DFT results

At the r2SCAN+rVV10 level, a single Rh atom on bare low-quartz SiO2(0001) whose surface is closed by siloxane bridges (remark: the adatom is metastable, as it's lower once it enters or rearranges the surface; functionals disagree on its spin) shows a shortest distance to an O atom at the most stable adsorption site of 2.67 Å, a zad − z_top(clean) at the lowest-energy site of 1.86 Å, a Bader charge at the most stable site of 0.05 e and an unsigned Hirshfeld spin moment of the adatom in its ground-state adsorption site of 2.77 Bohr magnetons. According to r2SCAN+rVV10, Ag₁ on bare wurtzite ZnO(10-10) has a shortest distance to an O atom at the most stable adsorption site of 2.23 Å, a zad − z_top(clean) at the lowest-energy site of 1.69 Å, a Bader charge at the most stable site of 0.18 e and an unsigned Hirshfeld spin moment of the adatom in its ground-state adsorption site of 0.51 Bohr magnetons. At the r2SCAN+rVV10 level, a single Ni adatom on clean α-Al2O3(0001) (remark: functionals disagree on its spin) shows a nearest-neighbour distance to O at the saddle point for the most facile hop of 1.98 Å, a transition-state height above the clean surface's topmost atom, for the lowest-barrier hop of 1.74 Å, a Bader charge at the transition state for the most favourable hop of 0.01 e and a magnitude of the adatom's Hirshfeld spin moment at the transition state of the lowest-barrier hop of 1.85 Bohr magnetons. At the r2SCAN+rVV10 level, an isolated Cr atom on TiN(111) capped with a complete layer of O on the lattice sites of the next N layer (remark: an idealized termination) shows a shortest distance to an O atom at the most stable adsorption site of 2.05 Å, a zad − z_top(clean) at the lowest-energy site of 1.27 Å, a Bader charge at the most stable site of 1.16 e and an unsigned Hirshfeld spin moment of the adatom in its ground-state adsorption site of 4.14 Bohr magnetons. According to r2SCAN+rVV10, an isolated Ag adatom on clean anatase TiO2(101) has a nearest-neighbour distance to O at the saddle point for the most facile hop of 2.40 Å, a transition-state height above the clean surface's topmost atom, for the lowest-barrier hop of 1.94 Å, a Bader charge at the transition state for the most favourable hop of 0.15 e and a magnitude of the adatom's Hirshfeld spin moment at the transition state of the lowest-barrier hop of 0.68 Bohr magnetons. According to r2SCAN+rVV10, a Ni adatom on bare MgO(100) has a nearest-neighbour distance to O at the saddle point for the most facile hop of 2.19 Å, a transition-state height above the clean surface's topmost atom, for the lowest-barrier hop of 1.77 Å, a Bader charge at the transition state for the most favourable hop of -0.14 e and a magnitude of the adatom's Hirshfeld spin moment at the transition state of the lowest-barrier hop of 1.76 Bohr magnetons.